[derived from r2SCAN and from harmonic phonons (PBEsol)] Li4UO5 (space group I4/m): C_V per unit volume at 298 K from PBEsol harmonic phonons = 3.31 MJ/(m³·K)